| Crystal | Space group | System | Functional | Volume [Å³/atom] |
|---|---|---|---|---|
| AlInS$_{4}$Zn | I$\bar{4}$, no. 82 | -1.5% biaxial strain in the (100) plane | PET-OMat-S (machine-learned potential) | 23.0 |
| Ba2ScBiO6 | R-3 | +1% biaxial strain in the (0001) plane | DFT-r2SCAN | 15.0 |